Calculated properties

According to r2SCAN+U, orthorhombic barium manganese oxide BaMnO2 [#33] has a largest atomic magnetic moment of 3.93 μB, a spontaneous magnetization of 0.00 T and an energetic preference for ferromagnetism over the lowest-lying alternative ordering of -68 meV per magnetic atom.
At the r2SCAN+U level, triclinic Cs3NiO2(O2)2 [#2] shows a largest atomic magnetic moment of 0.81 μB, a spontaneous magnetization of 0.15 T and an energetic preference for ferromagnetism over the lowest-lying alternative ordering of 8 meV per magnetic atom.